Q: What does r²SCAN+rVV10 give for yttrium phosphide (100) deposited on Ba3SnO(100)?
A: The separation work is 1.26 J/m2, the shortest nearest-neighbor distance across the interface is 2.53 Å and the ΔΦ (film relative to the substrate) is 1.41 eV.

Q: What does r²SCAN+rVV10 give for silver(111) deposited on calcium pyrotantalate (110) (remark: this method failed a lab check: work of separation)?
A: The separation work is 0.48 J/m2.

Task: estimate the r²SCAN+rVV10 result for P63/mcm Hf5Al3N(10-10) on Pm-3n V3Si(110).
Answer: separation work 4.12 J/m2, shortest nearest-neighbor distance across the interface 2.49 Å and ΔΦ (film relative to the substrate) 0.83 eV

Task: estimate the r²SCAN+rVV10 result for PdCoO2(01-12) deposited on gadolinium oxide (110) (remark: this method failed a lab check: work of separation).
Answer: separation work 1.23 J/m2

Task: estimate the r²SCAN+rVV10 result for zinc silicon arsenide (110) deposited on silver aluminum sulfide (110), lattice match 2.
Answer: separation work 0.72 J/m2, distance between the closest film and substrate atoms 2.17 Å and dipole-induced energy shift at the interface -0.40 eV

Q: What does r²SCAN+rVV10 give for trititanium aluminide (0001) deposited on magnesium aluminate (111) (remark: this method failed a lab check: work of separation)?
A: The separation work is 2.99 J/m2.

Task: estimate the r²SCAN+rVV10 result for lanthanum oxybromide (001) deposited on potassium nitrate (11-20).
Answer: separation work 0.23 J/m2, shortest nearest-neighbor distance across the interface 2.78 Å and dipole-induced potential shift at the interface 1.07 eV

Task: estimate the r²SCAN+rVV10 result for zirconium trialuminide (101) deposited on barium fluoride (110) (remark: this method failed a lab check: work of separation).
Answer: separation work 0.71 J/m2